amorphous SiCN:H dielectric whose H atomic fraction is 21% (represented by Si$_{46}$N$_{32}$C$_{26}$H$_{28}$), reaction Si-N + HCl → Si-Cl + H-N of one molecule with one Si-N bond, single representative site, d(Si–N) = 1.73 Å, attacked Si coordination: 2 N + 2 C, leaving N coordination: 3 Si, ∠Si–N–Si = 121° and 122° to the breaking bond
functional: rev-vdW-DF2 on r2SCAN+rVV10 geometries
remark: barely checked against measurements; the glass is a bond-switching model; this glass's gap and easiest reactions may be those of defects; probably about 0.2 eV too low, to judge by coupled cluster on molecules; the attacked bond doesn't fully break
transition-state energy (relative to the free gas and the empty glass): 1.91 eV
activation barrier (from the molecule's lowest state beside the bond): 0.82 eV

vitreous GeSe, reaction Ge-Se + H2O → Ge-OH + H-Se of one molecule with one Ge-Se bond, one bond chosen for product stability, 2.4 Å long, coordination 4 Se at the attacked Ge and 2 Ge at the leaving Se, angle at that Se 94°
functional: PBE0-D3(BJ) on r2SCAN+rVV10 geometries
remark: barely checked against measurements; a learned potential made the glass; probably about 0.2 eV too low, to judge by coupled cluster on molecules; a higher saddle may lie on the way
transition-state energy (relative to the free gas and the empty glass): 0.89 eV
activation barrier (from the molecule's lowest state beside the bond): 0.98 eV

vitreous Zn$_2$SiO$_4$, reaction Si-O + H2 → Si-H + H-O of one molecule with one Si-O bond, at one 1.6 Å bond chosen for a low-energy saddle point, where the Si under attack has 4 O neighbours and the leaving O has 1 Si and 1 Zn, its other bond lying at 109° to this one
functional: r2SCAN on r2SCAN+rVV10 geometries
remark: barely checked against measurements; a learned potential made the glass; probably about 0.2 eV too low, to judge by coupled cluster on molecules; the search is unsure in glasses with a metal; reducing the cations instead may be far more favourable; the highest of 2 saddles; a higher saddle may lie on the way
transition-state energy (relative to the free gas and the empty glass): 1.31 eV

vitreous LaAlO$_3$, reaction La-O + CH3OH → La-OCH3 + H-O of one molecule with one La-O bond, averaged over 3 representative bonds
functional: r2SCAN+rVV10
remark: barely checked against measurements; a learned potential made the glass; probably about 0.2 eV too low, to judge by coupled cluster on molecules; the search is unsure in glasses with a metal; many such bonds gave no path; at some sites the attacked bond doesn't fully break; a higher saddle may lie on the way; at some sites it includes a lasting rearrangement of the glass
transition-state energy (relative to the free gas and the empty glass): 2.23 eV

vitreous La$_2$O$_3$, reaction La-O + NH3 → La-NH2 + H-O of one molecule with one La-O bond, averaged over 3 representative bonds
functional: rev-vdW-DF2 on r2SCAN+rVV10 geometries
remark: barely checked against measurements; a learned potential made the glass; probably about 0.2 eV too low, to judge by coupled cluster on molecules; the search is unsure in glasses with a metal; at some sites the attacked bond doesn't fully break; at some sites a higher saddle may lie on the way; at some sites it includes a lasting rearrangement of the glass
transition-state energy (relative to the free gas and the empty glass): 1.13 eV

borosilicate glass with four B to 15 Si (modelled as Si30B8O72), reaction B-O + HCl → B-Cl + H-O of one molecule with one B-O bond, at one 1.37 Å bond picked for a low product, with the attacked B bonded to 3 O, and the leaving O to 2 B at an angle of 130° to the bond
functional: r2SCAN+rVV10
remark: barely checked against measurements; the glass is a bond-switching model; probably about 0.2 eV too low, to judge by coupled cluster on molecules
transition-state energy (relative to the free gas and the empty glass): 0.56 eV
activation barrier (from the molecule's lowest state beside the bond): 0.99 eV

H-covered Si(001)-2×1 with rebonded SB steps, reaction SiH3(g) + H* → SiH4(g) (abstraction by a radical) at a surface Si atom that is rebonded to a step, 4.73 nm² cell
functional: HSE06-D3(BJ)//r2SCAN+rVV10 with a CCSD(T) cluster correction
remark: r2SCAN+rVV10 missed its lab check on barriers; a barrierless path may exist
transition-state energy (relative to the separated reactants): -0.04 eV
reverse barrier (from the adsorbed products): 0.78 eV

amorphous SiOₓ with x = 1.75 (modelled as Si40O70), reaction Si-Si + HBr → Si-Br + H-Si of one molecule with one Si-Si bond, at one 2.32 Å bond picked as typical, with the attacked Si bonded to 3 O and 1 Si, and the leaving Si to 2 O and 2 Si at angles of 106°, 106° and 117° to the bond
functional: r2SCAN on r2SCAN+rVV10 geometries
remark: barely checked against measurements; the glass is a bond-switching model; other bonds change too; probably about 0.2 eV too low, to judge by coupled cluster on molecules
transition-state energy (relative to the free gas and the empty glass): 3.16 eV
activation barrier (from the molecule's lowest state beside the bond): 1.06 eV